| Compound | Symmetry | Case | Functional | Quadrupole coupling constant of ⁶⁷Zn [MHz] | EFG asymmetry parameter η | net spin within the atom's Voronoi cell [electrons] | net s-electron spin within the atom's projector augmented-wave sphere [electrons] | p-orbital spin population in the atom's PAW sphere [electrons] | Atomic d spin population ρ_d (PAW sphere) [electrons] |
|---|---|---|---|---|---|---|---|---|---|
| wurtzite ZnO | P6_3mc | Ir_Zn defect, charge +1, spin 1, about Cs symmetry, nucleus: Zn with 4 O at 1.96 to 1.97 Å, 3.43 Å from the atom with the most spin, mean of 2 alike | HSE06 | 3.81 | 0.03 | 0.007 | 0.001 | 0.001 | 0.004 |